Calculated properties

[PET-OMat-S (machine-learned potential)] (111) diamond-cubic germanium surface, 19.5 Å film with H-terminated surfaces: surface energy γ relative to the bulk crystal and gas-phase H2 = 0.215 J m-2
[SevenNet-l3i5 (machine-learned potential)] (001) ordered Si0.5Ge0.5 surface in C2/m, No. 12, 13.4 Å film with H-terminated surfaces: surface energy γ relative to the bulk crystal and gas-phase H2 = 0.482 J m-2